Simulation summary

PBE run on FeNi2(110) surface in I4/mmm, 8.9 Å film finished: density of states within about 0.2 eV of the Fermi level = 0.952 states/eV per atom, largest spin moment on one atom = 3.002 μB
PBEsol run on HfNb2VC4 in R3m, (11-20) surface, 7.9 Å film finished: density of states within about 0.2 eV of the Fermi level = 0.412 states/eV per atom
LDA run on ordered Zr0.5Ti0.5Te2 in P2/m, freestanding sheet, 2 layers (remark: doubtful) finished: density of states within about 0.2 eV of the Fermi level = 0.363 states/eV per atom
PBEsol run on VWSi4(010) surface in Cmmm, 3.9 Å film finished: density of states within about 0.2 eV of the Fermi level = 1.191 states/eV per atom